Calculated properties

HSE06 (relaxed in HSE06) gives V_O defect in amorphous In-Ge oxide, In/Ge = 5/1 (average over sites) (remark: a learned potential made the glass; probably too shallow; leaves out levels buried in the valence band, so may be too shallow; some of its traps are shallow in r2SCAN, and may ionise in a larger cell) an occupied Kohn–Sham defect level relative to the CBM, q = 0 of -1.22 eV.

HSE06 gives an H interstitial in amorphous In-Ga-Sn-Zn-O with atomic ratio In:Ga:Sn:Zn = 2:1:1:2 (average over sites) (remark: a learned potential made the glass; not checked against measurements; leaves out levels buried in the valence band, so may be too shallow; some of its traps are shallow in r2SCAN, and may ionise in a larger cell) an EKS − E_CBM of the filled defect level, charge -1, hydroxyl plus two trapped electrons of -0.71 eV.

HSE06 (relaxed in HSE06) predicts that H interstitial defect in amorphous SnO2 (average over sites) (remark: a learned potential made the glass; not checked against measurements; leaves out levels buried in the valence band, so may be too shallow; some of its traps are shallow in r2SCAN, and may ionise in a larger cell) has an EKS − E_CBM of the filled defect level, charge -1, hydroxyl plus two trapped electrons of -1.09 eV.

DD-PBE0 predicts that an O vacancy in amorphous In-Ga-Mg oxide (In:Ga:Mg = 1:1:1) (mean over sites) (remark: a learned potential made the glass; leaves out levels buried in the valence band, so may be too shallow) has an occupied Kohn–Sham defect level relative to the CBM, q = 0 of -2.70 eV.